At the r2SCAN level, a freestanding sheet of ordered SnS1.5Se0.5 shows a CBM depth below vacuum of 5.22 eV.
At the revPBE level, a (0001) slab of alpha-Gd (t_film = 5.8 Å) (remark: doubtful) shows a N(E) within ~0.2 eV of EF of 1.588 states/eV per atom and a spin polarisation of the electronic states near the Fermi level of 40.73 %.